Formula & Space group & Case & Method & Remark & Result \\
\hline
CNNbTa & No. 160 & - & DFT (PBE) & - & N(E) within ~0.2 eV of E$_F$ 0.293 states/eV per atom; average v$_F$ 7.966 10⁵ m/s \\
C49 TiSi2 & Cmcm & (001) surface, 7.1 Å film & DFT (PBEsol) & - & N(E) within ~0.2 eV of E$_F$ 0.447 states/eV per atom \\
rocksalt hafnium carbide (0 0 1) surface & No. 225 & slab thickness = 4.6 Å & DFT-LDA & - & N(E) within ~0.2 eV of E$_F$ 0.132 states/eV per atom \\
fcc copper (1 1 0) surface & - & slab thickness = 3.8 Å & PBE+D3(BJ) & - & N(E) within ~0.2 eV of E$_F$ 0.362 states/eV per atom \\
CrB-type strontium monosilicide (0 0 1) surface & - & slab thickness = 6.1 Å & DFT (PBEsol) & - & N(E) within ~0.2 eV of E$_F$ 1.063 states/eV per atom \\
AgF$_6$PdRb$_2$ (1 0 0) surface & No. 139 & slab thickness = 6.1 Å & DFT (PBEsol) & - & N(E) within ~0.2 eV of E$_F$ 0.381 states/eV per atom \\
CoNiSnSi & P4mm & (110) surface, 4.5 Å film & DFT (PBE) & - & N(E) within ~0.2 eV of E$_F$ 0.917 states/eV per atom \\
FeB-type hafnium monosilicide (1 0 0) surface & - & slab thickness = 10.3 Å & r2SCAN meta-GGA & - & N(E) within ~0.2 eV of E$_F$ 0.446 states/eV per atom \\
gold & - & (111) thin film, thickness ~7 Å, Pd replacing the outermost Au atoms & DFT (PBE) & doubtful & N(E) within ~0.2 eV of E$_F$ 1.246 states/eV per atom \\
HfN$_3$NbZr (0 1 0) surface & No. 44 & slab thickness = 6.7 Å & DFT (PBEsol) & - & N(E) within ~0.2 eV of E$_F$ 0.359 states/eV per atom \\
Ti6GaAl5 & C2/m & (001) surface, 11.8 Å film & r²SCAN+SOC & - & N(E) within ~0.2 eV of E$_F$ 0.795 states/eV per atom \\
platinum & - & (111) thin film, around 9 Å in thickness & WC & - & N(E) within ~0.2 eV of E$_F$ 1.949 states/eV per atom \\
Pt$_2$Si$_3$ & No. 194 & - & DFT (PBEsol) & - & N(E) within ~0.2 eV of E$_F$ 0.289 states/eV per atom \\
3R-calcium disilicide (10$\bar{1}$1) surface & - & slab thickness = 6.5 Å & r2SCAN meta-GGA & - & N(E) within ~0.2 eV of E$_F$ 0.406 states/eV per atom \\
Fe$_2$SSe & No. 99 & nanosheet, 3L & rev-vdW-DF2 & doubtful & N(E) within ~0.2 eV of E$_F$ 0.621 states/eV per atom \\
CoNiAsI & P3m1 & - & DFT-LDA & - & N(E) within ~0.2 eV of E$_F$ 0.862 states/eV per atom; average v$_F$ 3.102 10⁵ m/s \\
BCMg (11$\bar{2}$0) surface & No. 187 & slab thickness = 4.3 Å & DFT (PBEsol) & - & N(E) within ~0.2 eV of E$_F$ 0.169 states/eV per atom \\
Cu2TeSe & P-6m2 & (11-20) surface, 6.1 Å film & DFT (PBE) & - & N(E) within ~0.2 eV of E$_F$ 0.592 states/eV per atom \\
Si2CGe & R3m & - & DFT (PBEsol) & - & N(E) within ~0.2 eV of E$_F$ 0.214 states/eV per atom \\
D022 zirconium trialuminide (1 0 0) surface & No. 139 & slab thickness = 5.9 Å & r2SCAN meta-GGA & - & N(E) within ~0.2 eV of E$_F$ 0.625 states/eV per atom \\
PdPtSi (1 0 0) surface & No. 119 & slab thickness = 4.1 Å & DFT (PBE) & doubtful & N(E) within ~0.2 eV of E$_F$ 0.428 states/eV per atom \\
GeSb$_2$Sn (11$\bar{2}$0) surface & No. 160 & slab thickness = 7.3 Å & DFT (PBEsol) & doubtful & N(E) within ~0.2 eV of E$_F$ 0.301 states/eV per atom \\
NiP$_3$Si$_2$ & - & (010) thin film, around 11 Å in thickness, indices relative to the ordered structure's axes, outermost P exchanged for Sb & rev-vdW-DF2 & - & N(E) within ~0.2 eV of E$_F$ 0.427 states/eV per atom \\
AsCeS (1 0 0) surface & No. 129 & slab thickness = 5.9 Å & DFT (PBE) & - & N(E) within ~0.2 eV of E$_F$ 1.450 states/eV per atom; spin polarization near E$_F$ 83.44 %; maximum local spin moment 0.417 μ_B \\